Hf0.5Zr0.5O2 (polar orthorhombic Pca2₁) doped with La on 6.25% of the cation sublattice and charge-balanced by vacancies on 1.56% of O sites, (111) film, equibiaxial strain -2%, one SQS realization, cell contents Hf15Zr15La2O63 by r2SCAN+rVV10 (remark: not checked against measurements) → lattice constant a 5.233 Å, lattice constant b 5.035 Å, lattice constant c 5.090 Å
polar orthorhombic (space group No. 29) HfO2 co-substituted with La (6.25% of cation sites) and Ce (3.12% of cation sites) plus compensating O-site vacancies (1.56% of O sites), fully relaxed Hf29La2CeO63 supercell, one special quasi-random structure by DFT (r2SCAN) (remark: not checked against measurements) → lattice constant a 5.285 Å, lattice constant b 5.070 Å, lattice constant c 5.128 Å
polar orthorhombic (space group No. 29) HfO2 co-substituted with La (6.25% of cation sites) and Si (3.12% of cation sites) plus compensating O-site vacancies (1.56% of O sites), fully relaxed Hf29La2SiO63 supercell, one special quasi-random structure by r2SCAN+rVV10 (remark: not checked against measurements; a more distorted form of the stress-free polar phase is lower) → lattice constant a 5.268 Å, lattice constant b 5.061 Å, lattice constant c 5.087 Å
layered hexagonal (held flat) GaN with In on 33.3% of the cation sites, clamped to the wurtzite phase's (0001) plane at -2% biaxial strain, one quasi-random Ga32In16N48 cell by DFT (LDA) (remark: not checked against measurements) → lattice constant a 3.203 Å, lattice constant c 5.749 Å
halite-type GaN with antimony replacing 8.33% of the host cations, fully relaxed Ga44Sb4N48 supercell, one special quasi-random structure by r2SCAN+rVV10 (remark: not checked against measurements) → lattice constant a 4.293 Å
perovskite BaTiO3, (001) film at +1% biaxial strain, space group Amm2, pseudocubic axes a ≤ b by DFT (LDA) (remark: not checked against measurements) → lattice constant a 3.987 Å, lattice constant b 3.987 Å, lattice constant c 3.907 Å, volume per formula unit 62.12 Å³, mean bond angle at the anions that join octahedra 173.3 degrees
rutile TiO2 with 6 Hf for Ti in 8 formula units, one quasi-random cell, stress-free, space group Cm, the ideal rutile cell's axes a ≤ b by DFT-PBEsol (remark: not checked against measurements) → lattice constant a 4.783 Å, lattice constant b 4.783 Å, lattice constant c 3.144 Å, volume per formula unit 35.96 Å³, largest deviation of a cell angle from 90° 0.4 degrees
(Mg, Hf) co-doped layered hexagonal AlN with 25% Mg and 25% Hf on the cation sites, layers held flat, fully relaxed Al24Mg12Hf12N48 supercell, one special quasi-random structure by r2SCAN+rVV10 (remark: not checked against measurements) → lattice constant a 3.481 Å, lattice constant c 4.326 Å
Zr5Sb3Se (space group P63/mcm, hexagonal) by DFT (r2SCAN) → lattice constant a 8.560 Å, lattice constant c 6.114 Å
GaN (wurtzite), Lu content 16.7% of cation sites, (0001) film, equibiaxial strain -2%, one SQS realization, cell contents Ga40Lu8N48 by DFT (r2SCAN) (remark: not checked against measurements) → lattice constant a 3.207 Å, lattice constant c 5.321 Å
GaN (wurtzite), Gd content 16.7% of cation sites, (0001) film, equibiaxial strain +3%, one SQS realization, cell contents Ga40Gd8N48 by r2SCAN+rVV10 (remark: not checked against measurements) → lattice constant a 3.389 Å, lattice constant c 5.147 Å
sphalerite-type GaN with B occupying 20.8% of the cation sublattice, fully relaxed Ga38B10N48 supercell, one special quasi-random structure by DFT (r2SCAN) (remark: not checked against measurements) → lattice constant a 4.323 Å